Calculated properties

compound	system	method	remark	result
rutile cell of 8 TiO2 formula units in which hafnium replaces 4 of the titanium atoms	one quasi-random cell, stress-free, space group Cm, the ideal rutile cell's axes a ≤ b	LDA	not checked against measurements	lattice parameter a 4.683 angstrom; lattice parameter b 4.683 angstrom; length of lattice vector c 3.062 angstrom; unit-cell volume per formula unit (V/Z) 33.57 Å^3; maximum deviation from 90° of the angles between lattice vectors 0.6 °
perovskite-type SrTiO3 in which tin replaces 4 of the titanium atoms in 8 formula units	one quasi-random cell, stress-free, space group Cc, pseudocubic axes a ≤ b ≤ c	r²SCAN+rVV10	not checked against measurements	lattice parameter a 3.945 angstrom; lattice parameter b 3.982 angstrom; length of lattice vector c 3.982 angstrom; unit-cell volume per formula unit (V/Z) 62.54 Å^3; average inter-octahedral bond angle at the shared anions 165.6 °; maximum deviation from 90° of the angles between lattice vectors 0.3 °
zinc blende AlN with Mg on 16.7% of the cation sites and Ta on 8.33% of the cation sites	stress-free, one quasi-random Al36Mg8Ta4N48 cell	r2SCAN	not checked against measurements	lattice parameter a 4.466 angstrom
wurtzite GaN with 8.33% B on the cation sublattice	(0001) film at +1% biaxial strain, one quasi-random Ga44B4N48 cell	r2SCAN	not checked against measurements	lattice parameter a 3.163 angstrom; unit-cell dimension along the c axis 5.079 angstrom
B1-phase GaN with Ge occupying 12.5% of the cation sites and 4.17% of the cation sites vacant for charge compensation	stress-free, one quasi-random Ga40Ge6N48 cell	PBEsol	not checked against measurements	lattice parameter a 4.225 angstrom
rock salt Al0.75Sc0.25N with Ca on 18.8% of the cation sites and compensating vacancies on 6.25% of the N sites	stress-free, one quasi-random Al27Sc12Ca9N45 cell	PBEsol	not checked against measurements	lattice parameter a 4.401 angstrom
perovskite-type SrTiO3 in which barium replaces 1 of the strontium atoms in 4 formula units	(001) film at +3% biaxial strain, space group Pm, pseudocubic axes a ≤ b	PBEsol	not checked against measurements; for one orientation of the dopants	lattice parameter a 4.035 angstrom; lattice parameter b 4.035 angstrom; length of lattice vector c 3.831 angstrom; unit-cell volume per formula unit (V/Z) 62.39 Å^3; average inter-octahedral bond angle at the shared anions 169.2 °
bulk NiAs-type WN	stress-free	r²SCAN+rVV10	not checked against measurements	lattice constant a 2.826 Å; lattice constant c 5.783 Å